Within r2SCAN+rVV10, Li (single atom) / free-standing pristine hexagonal SiO$_{2}$ bilayer (remark: not checked against measurements) is found to have a penetration barrier through the sheet from the landing site of 0.52 eV. Within DFT-r2SCAN, N_O in amorphous In-Zn oxide (In:Zn = 1:2) (at an O site originally bonded to Zn at 1.96 Å, Zn at 2.03 Å, In at 2.06 Å, In at 2.46 Å, Fermi level at the conduction band minimum, against ½N2 and ½O2) (remark: a learned potential made the glass; not checked against measurements, and a related check on crystals missed; a single hole may be bound too weakly; one site in one model) is found to have a formation energy in charge state 0 of 4.45 eV. Within r2SCAN+rVV10, Y in place of Hf paired with a vacancy of O at the 180° domain wall on (010) in polar orthorhombic (Pca21) HfO2 (with the tetragonal pattern reversed and the polar layers in register, which is locally Pbca, charge +1, defect at (0, 0, 0) and (-0.25, -0.25, -0.25) of the non-polar parent's cell, 3-fold O site, one defect per 53 Å² of wall) (remark: not checked against measurements; uncorrected for its images' field, which can attract the wall) is found to have a defect-to-DW binding energy (positive means attraction) of -0.013 eV and an absolute energy difference between the two domains of 0.680 eV. Within r2SCAN+rVV10, a 6-atom Mo cluster on Cu(100) (remark: this method missed its lab check; reactions weren't searched for, so a lower one may exist) is found to have an energy of a surface-bond-breaking form relative to the ground-state intact form of -0.03 eV. a-InGaZnO$_{4}$ (cooled at 270 K/ps) with interstitial Cl (at a site where it rests at charge -1 as a chloride ion, with Cl bonded to Zn at 2.38 Å, Zn at 2.41 Å, In at 2.67 Å, Fermi level at the conduction band minimum, against ½Cl2) was studied in HISS (remark: a learned potential made the glass; not checked against measurements; one site in one model; includes a lasting rearrangement of the glass), where its formation energy in charge state -1 equals -1.42 eV. Within PBEsol on HSE06 geometries, a gold-on-silicon substitution (AuSi) in β-Si$_{3}$N$_{4}$ (charge -2, spin 1/2, about C1 symmetry) is found to have a net unpaired spin on all gold atoms combined of 0.42 electrons, a net unpaired spin on all nitrogen atoms combined of 0.52 electrons and a net unpaired spin on all silicon atoms combined of 0.05 electrons. polar orthorhombic (Pca21) Hf0.5Zr0.5O2 with Y on 6.25% of the cation sites and compensating vacancies on 1.56% of the O sites ((111) film at +1% biaxial strain, one quasi-random Hf15Zr15Y2O63 cell, uniform polarization reversal with oxygen crossing the cation planes, through Pbcm) was studied in r2SCAN+rVV10 (remark: this method missed its lab check; real films switch at far lower fields), where its forward-switching intrinsic E$_{c}$, from the steepest gradient of the energy–polarization path equals 18.5 MV/cm and its homogeneous-switching coercive field from the path's steepest slope, backward equals 17.1 MV/cm. Within harmonic transition-state theory on rev-vdW-DF2, the reaction Ru(cymene)(chd)* → Ru(cyclo[C(CH(CH3)2)CHCHC(CH2)CHCH])(chd)* + H* on Ru(0001) precovered with 5.7 NH per nm² (1.59 nm² cell, chd: 1,3-cyclohexadiene, cymene: p-cymene) (remark: this method missed its lab check on clean surfaces' barriers; any barrier to entering the layer is left out; may be too fast, as any rise to the separated fragments isn't counted) is found to have a decadic logarithm of the reactive sticking coefficient at 300 °C in the absence of blocking by the layer of -0.9. The 12 non-hydroxyl O atoms (those within 4 Å of the defect) at interstitial H (charge +1; as a hydroxyl; nearest metals Zn at 2.3 Å, Zn at 2.3 Å, Zn at 2.5 Å, In at 2.6 Å and In at 2.7 Å) in amorphous In-Ga-Zn oxide (In:Ga:Zn = 3:1:2) was studied in DFT-r2SCAN (remark: not checked against measurements; a learned potential made the glass; without the cell's charged background, about 0.2 eV higher per unit of positive charge), where its mean O 1s binding energy shift in the initial-state approximation, relative to the same atoms without the defect equals 0.11 eV. CH$_{3}$CH(CH$_{3}$)OH* → CH$_{3}$CH(CH$_{3}$)O* + H* on Rh(111) precovered with 9.9 CO/nm² (1.01 nm² cell) was studied in harmonic transition-state theory on r2SCAN+rVV10//rev-vdW-DF2 (remark: the same calculation in rev-vdW-DF2 missed its lab check on clean surfaces' barriers; the slab's lower magnetic state isn't used; may be too fast, as any rise to the separated fragments isn't counted), where its decadic logarithm of the forward rate coefficient in s⁻¹ at 200 °C equals -1.4, its decadic logarithm of the forward rate coefficient in s⁻¹ at 300 °C equals 1.1, its decadic logarithm of the forward rate coefficient in s⁻¹ at 400 °C equals 2.8 and its decadic logarithm of the reactive sticking coefficient at 300 °C in the absence of blocking by the layer equals -8.3. Si–O bond cleavage in SiF$_{3}$-OSi(OH)$_{3}$ (SiO$_{2}$ cluster model) by HF with H$_{3}$PO$_{4}$ in aqueous solution (3 further explicit waters, etchant at 1 mol/L, its parts already together, associative path) was studied in PBE0-D3(BJ)/SMD//B3LYP-D4 (remark: this method missed its lab check), where its free energy of the adduct INT4 relative to the isolated reactants at 25 °C equals 33.6 kJ/mol, its relative Gibbs energy of transition state 5 (Si–O scission, 25 °C, separated reactants = 0) equals 38.9 kJ/mol and its Gibbs free energy change from the separated reactants to the product complex at 25 °C equals 15.2 kJ/mol. Within a mean-field microkinetic model on optB88-vdW//rev-vdW-DF2 (worse than guessing on published processes), the thermal ALD cycle Nb(CH$_{3}$)$_{3}$Cl$_{2}$ → purge → Si$_{2}$H$_{6}$ → purge for NbSi$_{2}$ on the Si-terminated (10$\bar{1}$2) surface of NbSi$_{2}$ (doses: 10 Pa for 2 s then 100 Pa for 10 s, with 5 s purges) (remark: this model missed its lab check; the model has no sink for the precursor's carbon, so any that stays limits growth; some by-products' volatility is assumed; saturation is unsure, as dense layers rebuild the surface; no growth of NbSi2, with solid SiC favoured; that may be false, as this functional puts deposition too far uphill; not yet steady) is found to have a net areal density of Nb atoms added per cycle at 100 °C of 0.014 atoms/nm² and a net areal density of Si atoms added per cycle at 100 °C of 0.028 atoms/nm². Within PBE0-D3(BJ), gaseous Zr(NMe2)3(Me-amd) (Me-amd: N,N'-dimethylacetamidinato) is found to have a permanent electric dipole moment of 2.82 D, a HOMO level of -5.24 eV, a calculated frontier orbital energy gap of 4.86 eV, a ZPE correction to the electronic energy of 982.4 kJ/mol, a S°(298 K) of 699 J/(mol K) and a harmonic wavenumber of the strongest infrared band of 1614 cm-1. RuAl (CsCl prototype), Σ5 (210)[001] symmetric tilt GB, Cl on Al site (substituting on the most open Al site, one solute atom per 1.19 nm²) was studied in DFT-r2SCAN (remark: not checked against measurements), where its bulk-to-segregation-site energy difference for the solute, substitutional in bulk RuAl as reference (negative = exothermic segregation) equals -0.45 eV. Within PBE0-D3(BJ), the gas-phase reaction InH2(NCO) → InH2 + NCO (remark: not checked against measurements) is found to have a bond strength as the dissociation enthalpy at T = 298 K of 388.9 kJ/mol and a molar reaction entropy Δ_rS_m at 298 K and 1 bar of 144 J/(mol K). Within PBE0-D3(BJ)//ωB97X-D3(BJ), the gas-phase ion-pair dissociation e⁻ + BaF$_{2}$ → BaF⁺ + F⁻ + e⁻ (remark: not checked against measurements) is found to have an E$_{th}$ (thermochemical, 0 K) of 7.46 eV. SiClI$_{2}$* → SiI$_{2}$* + Cl* on C49 TiSi$_{2}$(021) (Si-terminated, a < c < b setting) was studied in harmonic transition-state theory on optB88-vdW//rev-vdW-DF2 (remark: the same calculation in rev-vdW-DF2 missed its lab check on barriers; an adsorbate has partly split; the barrier may be far too high, as the path may not begin at the reactant's lowest pose), where its 300 °C reverse rate constant per site at unit coverages, log10(k/s⁻¹) equals 2.5. Within RPBE//r2SCAN+rVV10, the reaction Al(C2H5)2* + F* + C2H6(g) → Al(C2H5)3* + HF(g) at a top Al atom (originally bonded to 5 F) on α-AlF$_{3}$(01$\bar{1}$2), five-coordinated site (1.92 nm² cell) (remark: not checked against measurements; a state may be metastable) is found to have a reaction energy of the ligand's uptake of 2.19 eV. Within RPBE on rescaled r2SCAN geometries (VASP), Sb_Al at the (111) intrinsic stacking fault in Al (Fm$\bar{3}$m) (relative to its site in the bulk) (remark: not checked against measurements) is found to have a relative energy of the site with local hexagonal stacking at a distance of 1.2 Å from the middle of the fault of -0.122 eV and an E$_{site}$ at d = 3.5 Å from the fault center (cubic layer) of -0.020 eV. Within PBE0-D3(BJ)//ωB97X-D3(BJ), the PtF$_{5}$ + CH$_{3}$F abstraction channel of the gas-phase PtF$_{6}$ + CH$_{3}$ reaction (remark: the same calculation in ωB97M-V missed its lab check on transition metals' reaction enthalpies; strong spin-orbit coupling is left out) is found to have a ΔH of reaction at 298 K of -254.1 kJ/mol. Within RPBE//r2SCAN+rVV10, the reaction GaH(g) + H* → GaH2* (insertion in a surface bond) at a surface In atom on hydrogen-covered InN(0001) (H on three top atoms in four, 1.30 nm² cell) (remark: not checked against measurements) is found to have a ΔE$_{ads}$ before reaction (negative if bound) of -1.73 eV and a product energy referenced to the separated reactants of -0.63 eV. the aqueous cleavage of the Si-O bond of Si(OH)3-OZr(OH)3 (a cluster model of a silicate of Zr) by water (helped by H3PO4) (3 further explicit waters, etchant at 1 mol/L, associative path) was studied in ωB97M-V/SMD//B3LYP-D4 (remark: this method missed its lab check; the metal has fewer neighbors than in many solids, so may react far more easily than its film; the metal may hold too few waters; forms with a further bridge, which can be much lower, were left out), where its gas-phase electronic component of the free-energy barrier at 25 °C equals 95.7 kJ/mol, its continuum solvation contribution to the Gibbs energy of activation at 25 °C equals -17.4 kJ/mol, its zero-point energy contribution to the Gibbs free energy of activation at 25 °C equals 2.5 kJ/mol, its thermal correction to ΔH‡ at 25 °C (ZPE not included) equals -4.3 kJ/mol and its ΔG‡ − ΔH‡ at 25 °C (entropic term, −TΔS‡) equals 9.2 kJ/mol. Within DFT-r2SCAN, a Ga atom (bonded to 4 O; 2.48 Å from the defect) at interstitial H (charge +1; as a hydroxyl; nearest metals Zn at 2.3 Å, Ga at 2.5 Å, Zn at 2.5 Å, In at 2.6 Å and Zn at 2.9 Å) in amorphous In-Ga-Zn oxide (In:Ga:Zn = 1:1:4) (remark: not checked against measurements; a learned potential made the glass; includes a lasting rearrangement of the glass; without the cell's charged background, about 0.2 eV higher per unit of positive charge; with the core hole its sign may differ) is found to have an initial-state Ga 1s core-level shift (CLS) from the mean Ga binding energy in the defect-free film of 0.17 eV and an initial-state Ga 1s core-level shift (CLS) from the same atom's binding energy in the pristine structure of 0.14 eV. Within DD-RSH-CAM, an antimony-on-lanthanum substitution (SbLa) in A-La$_{2}$O$_{3}$ (remark: a further charge may be stable) is found to have a highest thermodynamically stable charge state of 2 e and a lowest value of q among the stable charge states of 0.00 e.